Computed values

Task: estimate the DFT (PBEsol) result for the (11-20) facet of zinc tin nitride (R3m) (5.1 Å thick film) (remark: doubtful: it includes the strain energy of another functional's geometry).
Answer: surface energy σ 1.51 J/m2

Task: estimate the DFT-LDA result for the (010) facet of AgIrTe4 (P2_1/c) (9.9 Å thick film) (remark: doubtful: it includes the strain energy of another functional's geometry).
Answer: surface energy σ 0.72 J/m2

Q: What does DFT (r2SCAN) give for the (110) facet of AlCoRhTi (P4mm) (8.5 Å thick film) (remark: doubtful: it includes the strain energy of another functional's geometry)?
A: The surface energy σ is 1.73 J/m2.

Q: What does DFT (r2SCAN) give for the (11-20) facet of CdPbSSe (R3m) (4.0 Å thick film)?
A: The surface energy σ is 0.17 J/m2.

Task: estimate the optB88-vdW result for the (010) facet of GST (Cm) (9.0 Å thick film) (remark: doubtful: it includes the strain energy of another functional's geometry).
Answer: surface energy σ 0.35 J/m2

Q: What does LAK give for the (311) facet of cubic magnesium germanide (17.3 Å thick film) (remark: doubtful: it includes the strain energy of another functional's geometry)?
A: The surface energy σ is 1.22 J/m2.

Task: estimate the DFT (PBEsol) result for the (11-20) facet of NiCoMoSi3 (R3m) (7.5 Å thick film).
Answer: surface energy σ 2.11 J/m2

Task: estimate the DFT (r2SCAN) result for the (110) facet of GaFe (Pm-3m) (10.2 Å thick film).
Answer: surface energy σ 0.77 J/m2

Q: What does LDA (VWN) give for the (110) facet of B2 AgLi (13.2 Å thick film) (remark: doubtful: it includes the strain energy of another functional's geometry)?
A: The surface energy σ is 0.82 J/m2.

Q: What does SCAN give for the (100) surface of HfO2 (Pca21) (10.4 Å film) (remark: doubtful: it includes the strain energy of another functional's geometry)?
A: The surface energy σ is 1.54 J/m2.

Task: estimate the optB88-vdW result for the (001) facet of NiPd2IrGe2 (P-4m2) (12.7 Å thick film) (remark: doubtful: it includes the strain energy of another functional's geometry).
Answer: surface energy σ 1.36 J/m2

Q: What does Buckingham (force field) give for the (001) facet of titanium dioxide(B) (12.5 Å thick film)?
A: The surface energy σ is 1.04 J/m2.
Measurements on TiO2 (rutile, P42/mnm) find a mean surface energy of 2.2 J/m² (calorimetry).

Task: estimate the MACE-MPA-0 (machine-learned potential) result for the (001) facet of Pt2Mo-type Ni2V (Immm) (11.1 Å thick film).
Answer: surface energy σ 2.64 J/m2

Q: What does DFT (r2SCAN) give for the (0001) surface of hcp In (P63/mmc) (7.9 Å film)?
A: The surface energy σ is 0.33 J/m2.
Experiment gives In (I4/mmm) a mean surface energy of 0.63 J/m² (generally measured just below the melting point).

Task: estimate the DFT (PBEsol) result for the (001) surface of AuCuAl2 (P21/m) (12.6 Å film).
Answer: surface energy σ 1.60 J/m2

Task: estimate the DFT-LDA result for the (001) facet of α-molybdenum disilicide (I4/mmm) (7.8 Å thick film).
Answer: surface energy σ 2.62 J/m2

Task: estimate the PW91 result for the (100) surface of IrNiGe2 (Pmn21) (7.2 Å film) (remark: doubtful: it includes the strain energy of another functional's geometry).
Answer: surface energy σ 1.67 J/m2

Q: What does revPBE give for the (100) facet of orthorhombic Ni3Sb (8.4 Å thick film) (remark: doubtful: it includes the strain energy of another functional's geometry)?
A: The surface energy σ is 0.90 J/m2.

Q: What does PET-OMat-S (machine-learned potential) give for the (0001) facet of Cu3AuO2 (R-3m) (8.7 Å thick film)?
A: The surface energy σ is 0.51 J/m2.

Q: What does DFT (PBEsol) give for the (010) surface of GeHfO4 (P21/m) (3.9 Å film)?
A: The surface energy σ is 0.46 J/m2.

Q: What does PET-OMAD-S (machine-learned potential) give for the (010) facet of Ga4InP3As2 (Cm) (7.9 Å thick film)?
A: The surface energy σ is 0.71 J/m2.

Q: What does DFT (PBEsol) give for the (0001) facet of hexagonal chromium disilicide (4.2 Å thick film) (remark: doubtful)?
A: The surface energy σ is 2.22 J/m2.

Q: What does rigid-ion Morse (force field) give for the (100) surface of ZrO2 (Pca21) (8.0 Å film)?
A: The surface energy σ is 2.11 J/m2.
In the lab, ZrO2 (monoclinic, P21/c) shows a mean surface energy of 2.9 J/m² (surface enthalpy, hydrated surface, averaged over facets, calorimetry on nanoparticles).

Q: What does DFT (PBEsol) give for the (11-20) surface of CrHf2CN2 (P3m1) (9.5 Å film)?
A: The surface energy σ is 3.05 J/m2.

Task: estimate the MACE-MPA-0 (machine-learned potential) result for the (10-10) facet of NiAs-type vanadium phosphide (10.7 Å thick film).
Answer: surface energy σ 1.65 J/m2

Task: estimate the DFT (r2SCAN) result for the (100) facet of Ni2YGe2 (I4/mmm) (8.1 Å thick film).
Answer: surface energy σ 1.63 J/m2

Task: estimate the optB88-vdW result for the (001) facet of Al2Si2O7 (C2/c) (13.2 Å thick film) (remark: doubtful: it includes the strain energy of another functional's geometry).
Answer: surface energy σ 1.66 J/m2

Task: estimate the MACE-MPA-0 (machine-learned potential) result for the (100) facet of ZrHf5N6 (C2/m) (20.3 Å thick film).
Answer: surface energy σ 1.41 J/m2

Q: What does WC give for the (110) facet of NiTaSi (F-43m) (9.9 Å thick film) (remark: doubtful: it includes the strain energy of another functional's geometry)?
A: The surface energy σ is 2.17 J/m2.

Q: What does DFT (r2SCAN) give for the (11-20) facet of AlB2-type vanadium diboride (9.0 Å thick film) (remark: doubtful: it includes the strain energy of another functional's geometry)?
A: The surface energy σ is 3.23 J/m2.

Task: estimate the DFT (PBE) result for the (110) facet of chalcopyrite cadmium germanium phosphide (I-42d) (10.1 Å thick film) (remark: doubtful: it includes the strain energy of another functional's geometry).
Answer: surface energy σ 0.58 J/m2

Q: What does PET-MAD-S 1.6 (machine-learned potential) give for the (110) surface of ZnTe (F-43m) (6.5 Å film)?
A: The surface energy σ is 0.38 J/m2.
As measured, it has a surface energy of 0.56 J/m² ((110) face, fracture energy, fracture experiments).